Calculations on Ra2InSbO6 (Fm-3m) with r2SCAN yield an average volume per atom of 14.8 Å^3/atom.